Calculated properties

The (11-20) surface of RuIr2Si2 (space group P-3m1) (11.9 Å film) was studied in GGA-PBEsol, where its WF equals 5.00 eV.

Within GGA-PBEsol, the (100) surface of Sr2CuFeO3S (space group P4/nmm) (3.8 Å film) is found to have a WF of 3.77 eV.

Within r²SCAN, the (11-20) surface of TiNbMo (space group P3m1) (11.2 Å film) is found to have a WF of 4.51 eV.

The Ta_Nb defect (site 1 of 2) in a sheet of Nb2Se3 (1 out of 14) was studied in r2SCAN+D3(BJ)-ATM (remark: doubtful), where its WF equals 5.29 eV.

Within GGA-PBEsol, a (100)-oriented tetragonal BaMnRuP2 surface (space group I-4m2, No. 119) (film thickness 3.9 Å) is found to have a WF of 4.19 eV.

a (001)-oriented monoclinic Sr5Ca2 surface (space group C2/c, No. 15) (film thickness 10.6 Å) was studied in v2-sregTM, where its WF equals 2.64 eV.

Within r²SCAN, a (101)-oriented tetragonal TiAu2 surface (space group I4/mmm, No. 139) (film thickness 12.7 Å) is found to have a WF of 4.88 eV.

Within r²SCAN, a (110)-oriented orthorhombic Ti2Ni2GeSi surface (space group Pmc2_1, No. 26) (film thickness 9.7 Å) is found to have a WF of 5.09 eV.